First-principles data

Task: estimate the r2SCAN result for Pb4Zn2Se3Te3 (space group C2/m) (at 6 GPa).
Answer: maximum first-shell bond length around lead 3.156 Å and ΔV/V -13.69 %

Task: estimate the HSE06+D3(BJ) result for trigonal Sn<sub>3</sub>S<sub>2</sub>Se<sub>2</sub>Te<sub>2</sub> (space group P-3m1, No. 164) (ordering with P3m1 symmetry, 17% of pairs unlike) (remark: doubtful: it includes the strain energy of another functional's geometry).
Answer: ΔH<sub>f</sub> -0.32 eV atom⁻¹